Calculated properties

crystal & case & theory & remark & shift of the vacuum level by the adsorbate (relative to the adsorbate-free surface) [eV] \\
\hline
fluorinated wurtzite ZnO(10-10), with 11.9 F per nm² & intact adsorbed MoF6, coverage 0.75 per nm² & r2SCAN on r2SCAN+rVV10 geometries & the surface is metastable, as it has a lower form; partly dissociated, with a bond stretched by over 18%; at best metastable, as a reacted form is lower; a bond of the surface opens & -0.04 \\
F/Si(111) (1 ML, one F on each top Si) & reacted AlMe2Cl (turned into C2H6AlClF (with F from the slab, on Si)), coverage 0.87 per nm² & r2SCAN on r2SCAN+rVV10 geometries & an idealized termination; other products may be lower & -0.49 \\
bare β-Si3N4(10-10) & reacted AlMe3 (split into CH3Al (on N) and 2 × CH3 (on Si)), coverage 0.76 per nm² & r2SCAN on r2SCAN+rVV10 geometries & other products may be lower & -0.79 \\
OH-terminated β-Ga2O3(010) with 5.8 terminal and 5.8 bridging hydroxyls per nm² & adsorbed product of the step O-H* + GaEt3 → O-GaEt2* + C2H6, coverage 0.73 per nm² & r2SCAN on r2SCAN+rVV10 geometries & the product may have lower forms & -0.14 \\
hydroxyl-covered hexagonal La2O3(0001) bearing 10.0 OH groups per square nanometer & adsorbed product of the step OH* + H2O2 → OOH* + H2O, coverage 0.83 per nm² & r2SCAN on r2SCAN+rVV10 geometries & one of several forms of this termination; the surface is metastable, as it has a lower form; the product may have lower forms & 0.30 \\
GaAs(110) surface with every topmost Ga capped by one OH and every topmost As by one H & adsorbed product of the step O-H* + Si2Cl6 → O-Si(SiCl3)Cl2* + HCl (SiCl3 = trichlorosilyl), coverage 0.74 per nm² & r2SCAN on r2SCAN+rVV10 geometries & the surface is metastable, as it has a lower form; the product may have lower forms & 0.14 \\
Y2O3(111) (bixbyite, clean surface) & reacted SiMe3Cl (split into C3H9Si (on O and Y) and Cl (on Y)), coverage 0.52 per nm² & r2SCAN on r2SCAN+rVV10 geometries & other products may be lower & -0.05 \\
bare AlN(10-10) surface & reacted HfCp(NMe2)3 (split into C9H17HfN2 (on Al and N) and C2H6N (on Al)), coverage 0.59 per nm² & r2SCAN on r2SCAN+rVV10 geometries & other products may be lower & -0.75 \\
bare InP(110) surface & reacted H2O2 (split into O (on P) and H2O (on In)), coverage 0.68 per nm² & r2SCAN on r2SCAN+rVV10 geometries & other products may be lower & 0.12 \\
hydroxylated α-cristobalite SiO2(101) (single silanols, 4.9 OH/nm²) & adsorbed product of the step O-Hf(C5H5)(NMe2)2* + N2H4 → O-Hf(C5H5)(NMe2)(NHNH2)* + HNMe2 (earlier: HfCp(NMe2)3 binds at O-H and loses NMe2 as HNMe2), coverage 0.61 per nm² & r2SCAN on r2SCAN+rVV10 geometries & the product may have lower forms & -1.02 \\
rutile SnO2(110) bearing terminal and bridging OH at 4.7 and 4.7 nm⁻² respectively & adsorbed product of the step O-H* + InMe3 → O-InMe2* + CH4, coverage 0.78 per nm² & r2SCAN on r2SCAN+rVV10 geometries & the product may have lower forms & -0.25 \\
bare monoclinic HfO2(-111) & reacted dicobalt hexacarbonyl tert-butylacetylene (rearranged), coverage 0.76 per nm² & r2SCAN on r2SCAN+rVV10 geometries & other products may be lower & -0.90 \\